Calculated properties

1. Hf(OiPr)4 adsorbed on amorphous HfO2 with 6.7 OH per nm², non-dissociative adsorption, θ = 0.42 nm⁻²: ωB97M-V//r2SCAN+rVV10 (remark: not checked against measurements; one small patch, and a learned potential made the glass; counts from the monomer, though the vapour can be largely dimers) ΔE_ads (negative means binding) -3.54 eV
2. In0.5Ga0.5As(110)–Al2O3 interface structure, Ga atom (bonded to 3 As at 2.43 to 2.46 Å; 0.0 Å from the defect's centre; 1.3 Å into the In0.5Ga0.5As from the interface) at a Ga dangling bond (backed by three As) (charge +1; 1.3 Å into the In0.5Ga0.5As from the interface) in a stack: r2SCAN ΔSCF on HSE06 geometries (remark: atoms' shifts narrowly missed their lab check; one small model of the interface; the alloy is an ordered stand-in) Ga 2p chemical shift relative to the same atom in the absence of the defect 1.12 eV
3. Ru atom occupying an Ti site in amorphous Ti42Si8N50, averaged over sites: PBEsol on r2SCAN geometries (remark: not checked against measurements; a learned potential made the glass; some hops don't start from their lowest state; some hops differ from the host atom's; sites were chosen for an easy hop of the host's atom) vacancy binding energy, Eb, with a neighbouring Ti vacancy (positive if attractive) 0.04 eV
4. amorphous GaZnO_x (Ga/Zn = 5/1), Zn atom (bonded to 4 O; to 5 O without the defect; 2.63 Å from the defect) at an O vacancy (charge 0; the missing O was bonded to 2 Ga and 2 Zn; nearest metals Ga at 1.5 Å, Ga at 1.7 Å, Zn at 2.5 Å, Zn at 2.6 Å and Ga at 3.3 Å): HSE06 on r2SCAN geometries (remark: such values missed their lab check; a learned potential made the glass) nuclear quadrupole coupling constant C_Q of ⁶⁷Zn 19.4 MHz
5. OH-terminated α-cristobalite SiO2(101), 4.9 single SiOH/nm², reaction O-Zr(NMe2)3* + H → O-Zr(NMe2)2* + HNMe2 (ligand's removal by a hydrogen atom; following O-H* + Zr(NMe2)4 → O-Zr(NMe2)3* + HNMe2; the grafted Zr is bonded to one O and one OH of the surface), surface supercell of 1.63 nm²: RPBE//r2SCAN+rVV10 (remark: not checked against measurements; a lower path may exist; other bonds change too) Ea,rev (from adsorbed products) 1.04 eV, max(Ej − Ei) over all states i and later states j of the reaction path, including the desorbed state 0.49 eV
6. melt-quenched amorphous InGaZnO4 (quench rate 3 K/ps), O atom (bonded to 1 In, 1 Ga and 1 Zn at 1.86 to 2.15 Å), defect-free, melt-quenched sample 5: r2SCAN with semicore states (remark: such values missed their lab check; a learned potential made the glass) ¹⁷O quadrupolar coupling constant C_Q 3.38 MHz
7. glassy In2O3, O atom (bonded to 3 In; 2.10 Å from the defect) at an O vacancy (charge +2; the missing O was bonded to 3 In; nearest metals In at 2.2 Å, In at 2.4 Å, In at 2.6 Å, In at 3.2 Å and In at 3.6 Å): HSE06 on r2SCAN geometries (remark: such values missed their lab check; a learned potential made the glass) ¹⁷O quadrupolar coupling constant C_Q -4.45 MHz
8. short-circuited TiN(111)/Hf0.5Zr0.5O2(001)/TiN(111) capacitor with a polar Pca2_1 film and Ti-terminated electrodes, 8 cation planes thick, ordered alloy, rock-salt TiN strained to fit the film, abrupt single-domain model, polarization counted from cubic fluorite, with 1/2 O removed for each outermost cation at its top interface, polarized toward the top interface: LDA on r2SCAN+rVV10 geometries (remark: not checked against measurements; the film became distorted at an interface; the reference film became distorted at an interface; includes any change in the interface's reconstruction) uncorrected energy cost of removing oxygen from the stoichiometric interface, with O2 at 0 K as reference 5.80 eV per O removed
9. sapphire (Al2O3), Ir in an interstitial position (Ir_i), overall spin moment 0 μB when the defect charge is -1, 1 μB when it is -2: HISS (remark: the same atoms are lower as another defect; this method missed its lab check) trap level Et − Ev (−/2−) 7.80 eV, trap depth Ec − Et (−/2−) 1.65 eV
10. MoF3 adsorbed on Mo/Si-terminated tetragonal MoSi2(110): detailed balance with unit sticking on optB88-vdW//rev-vdW-DF2 (remark: the same calculation in rev-vdW-DF2 missed its lab check on binding energies) base-10 logarithm of the desorption rate constant in s⁻¹ at 200 °C -24.0, base-10 logarithm of the desorption rate constant in s⁻¹ at 300 °C -16.7, base-10 logarithm of the desorption rate constant in s⁻¹ at 400 °C -11.7
11. cuprite (Cu2O), H–N defect pair (H_i–N_O), ground-state configuration in each charge state: DFT (r2SCAN) (remark: not checked against measurements) relaxation volume ΔV_rel of the 0 charge state 0.2 Å³, minimum dE_f/dε over defect orientations for biaxial tensile strain in the (001) plane, charge state 0 -19 meV/%, upper bound over defect orientations of the formation energy change per unit tensile biaxial strain in the (001) plane, defect charge 0 9 meV/%, minimum ∂E_form/∂ε over orientations, uniaxial tension along [110] with lateral relaxation, charge state 0 -17 meV/%, strain derivative of the defect formation energy for uniaxial stress along [110] (tensile strain positive), charge state 0, maximum over defect orientations 10 meV/%
12. O in place of one Al atom 5.8 Å below the Al-terminated RuAl(100) surface, O relaxes off the site: rev-vdW-DF2 (remark: this method missed its lab check on pure metals) E_sub (O from H2O(g) − H2(g), Al to Al(s)) 4.73 eV
13. In in hcp Ru at the symmetric tilt grain boundary with boundary plane (10-12) and rotation axis [1-210], solute at the most compressed Ru site of the GB, 1 atom per 0.69 nm²: DFT (r2SCAN) (remark: this method missed its lab check) energy change on moving the solute from a substitutional site in bulk Ru to the segregation site -0.01 eV
14. gas-phase reaction AlI → Al + I: PBE0-D3(BJ) initial-state Al-I bond length for the ligand that is lost 2.556 angstrom, total Mayer-Wiberg bond order to the leaving ligand 1.24, compliance-based force constant of the bond that breaks 127 N/m, Σq_Bader over the atoms of the leaving ligand, reactant state -0.77 e, bond snapping energy (electronic, unrelaxed fragments) 384 kJ/mol
15. ferroelectric LiTaO3, B at the O position (BO): DD-RSH-CAM (remark: an unsure finite-size correction) trap level Et − Ev (5+/3+) 4.80 eV, trap depth Ec − Et (5+/3+) 1.82 eV
16. diamond cubic Si (space group Fd-3m), In on Si's site next to a vacancy of Si, charge -1, spin 1, about D3d symmetry, nucleus: Si with 4 Si at 2.35 to 2.36 Å, 3.91 Å from the atom with the most spin, mean of 12 alike: r2SCAN on HSE06 geometries Voronoi spin population of the atom 0.019 electrons
17. Cu adatom at a close-packed step on Cu(100) with Al at alternate step-edge sites: DFT (PBEsol) (remark: the same calculation in r2SCAN+rVV10 missed its lab check on metal adatoms; the added element's arrangement is assumed) adsorption energy at the step foot, relative to the free atom (negative = bound) -3.795 eV
18. HfO2:Sc (Pca2₁, 6.25% cation-site substitution, 1.56% of O sites vacant for charge balance), Hf30Sc2O63 SQS supercell, one configuration, matched to the polar phase's (001) plane at -3% biaxial strain, own lowest-energy orientation: DFT (r2SCAN) (remark: not checked against measurements) total energy difference with respect to the Pca2_1 ferroelectric film -62.5 meV per formula unit
19. uncovered (110) face of tungsten, surface W atom (bonded to 10 W, and to F of the adsorbate; 0.1 Å above the adsorbate-free surface's top heavy atom; one of 4 alike) beside reacted SiF4 (split into F3Si (on W) and F (on W)), θ = 0.88 nm⁻²: PBEsol ΔSCF on r2SCAN+rVV10 geometries (remark: its lab check passed, but had no case like this; other products may be lower) W 4f7/2 BE (vs. EF, one-point calibration to experiment) 31.38 eV, ΔBE(W 4f7/2) vs. the substrate peak -0.01 eV
20. reaction Ti(N(CH3)2)2Cl2(g) + 3/2 Si2H6(g) → TiSi2(s) + 2 CH3NCH2(g) + SiCl2(g) + 11/2 H2(g): CCSD(T) with measured sublimation enthalpies and rev-vdW-DF2's formation energy of the solid enthalpy of reaction at 298 K 3.11 eV
21. amorphous Rh80Al20, melt-quenched: DFT (PBEsol) (remark: one sample is partly crystalline; a learned potential made the glass) mass per unit volume 10.5 g/cc
22. gaseous In(OSiH3), name: (siloxo)indium: binary-encounter-Bethe (BEB) theory on Hartree-Fock orbitals with an ωB97M-V threshold (remark: not checked against measurements) total electron impact ionisation cross-section at 10 eV 0.0296 Å², total electron impact ionisation cross-section at 12 eV 0.490 Å², total electron impact ionisation cross-section at 15 eV 1.67 Å², total electron impact ionisation cross-section at 20 eV 3.79 Å², total electron impact ionisation cross-section at 30 eV 6.57 Å², total electron impact ionisation cross-section at 50 eV 8.91 Å²
23. clean TiO2(110) (rutile), etch step *Ti + *OH + HBr(g) → *Ti-Br + H2O(g) (HBr turning OH into H2O; once the site has reacted with 1 HBr), cell area 1.15 nm²: rev-vdW-DF2//r2SCAN+rVV10 (remark: not checked against measurements; a better way to the gas may need less; no saddle was found; sensitive to the slab's thickness) largest cumulative energy rise from any state to a later one on the reaction and desorption pathway 1.67 eV
24. wurtzite AlN (space group P63mc), Si on N's site, net spin 2 μB at charge +3 and 3 μB at charge +2: DFT (r2SCAN) (remark: one charge is never the lowest (negative U); the spin is unsure; this method missed its lab check) trap level Et − Ev (3+/2+) 0.76 eV, trap depth Ec − Et (3+/2+) 4.14 eV